lanthanum fluoride (LaF3) (space group Fm-3m) by GGA-PBE -> calculated minimum direct band gap 4.91 eV [observed: LaF3 (P-3c1): band gap = 9.7 eV]
Rb2Sr(O2)2 (space group I-42d), start: r²SCAN by G₀W₀@r²SCAN -> minimum direct band gap Eg (G0W0 on r2SCAN) 5.49 eV, G₀W₀/r²SCAN gap difference Eg(direct) − Eg(fundamental) 0.21 eV
Ti4Ni9Ga3 (space group Pm-3m) by GGA-PBE -> magnetic moment per atom 0.00 Bohr magnetons per atom
Sn5Sb2Te6Se2 (space group P-3m1) by r²SCAN+rVV10 -> density 6.34 g/cm^3, formation energy ΔEcp relative to the most competing phases 16 meV atom⁻¹, cohesive energy of the solid 3.16 eV/atom
NaMnF3 (space group P1) by r²SCAN -> E_form -2.92 eV/atom
Cs3LiPb5 (space group I4mm) by r²SCAN -> magnetic moment per atom 0.00 Bohr magnetons per atom
Lu3SeSF5 (space group R3m) by r²SCAN+rVV10 -> atomic volume 16.8 Å^3/atom
scandium carbodiimide (Sc2(CN2)3) (space group C2/m) by GGA-PBE -> atomic volume 13.9 Å^3/atom